Calculated properties

An O atom (bonded to 2 In and 2 Zn at 1.89 to 2.21 Å) in amorphous InZnO_x (In/Zn = 1/1) (melt-quench model no. 2, without defects) was studied in r2SCAN meta-GGA (remark: such values missed their lab check; a learned potential made the glass), where its oxygen-17 quadrupolar coupling C_Q equals -2.10 MHz and its η (EFG) equals 0.82.